YIn3O3 in P-3m1, #164, spin-paired calculation; r2SCAN; volume: 19.7 Å³ per atom
Au6AlP3 in P-4m2, #115; r2SCAN+rVV10; volume: 20.0 Å³ per atom
MoMnRuIr5 in Amm2, #38, double counting: fixed, bands: r2scan, kelvin: 600; r2SCAN+DMFT at 600 K with a fixed double counting; relative DMFT spectral weight of the magnetic ions at the poorer gap edge (taken as 0 for no gap or a gap set by a wide band): 0.00 %
HoOBr in Pmmn, #59; r2SCAN+rVV10 (remark: 4f moments left out); magnetic moment per atom: 0.00 μB/atom
Cs9In5Si7O26 in P1, #1; r2SCANh; theoretical direct gap E_g^dir: 1.97 eV; density ρ: 4.97 g/cc; formation energy with respect to competing phases: 97 meV atom⁻¹
Ni3Pt2O7 in P-1; r2SCAN; maximum on-site magnetic moment: 1.60 μB; volume magnetization μ_0M: 0.00 T; magnetic energy difference ΔE = E_other − E_FM (lowest-energy other order): -56 meV per magnetic atom
MnNi2 in Immm; r2SCAN; density ρ: 8.38 g/cc; crystal binding energy relative to isolated atoms: 4.31 eV/atom; DOS at E_F: 0.896 per eV per atom
wurtzite MnO in P6_3mc, #186, (21-30) surface; r2SCAN; surface energy σ: 1.03 J/m^2
SrZr(BO3)2 in R-3c, #167; r2SCAN; electronic contribution to the dielectric constant from r2SCAN: 3.20
Mn2TiSn in Fm-3m, #225; r2SCAN; volume: 16.2 Å³ per atom
BeSi2O5 in C2/m; r2SCAN+rVV10; E_f: -3.01 eV/atom
Sr2RhSe3F in Pc, #7; r2SCAN; E_f: -2.03 eV/atom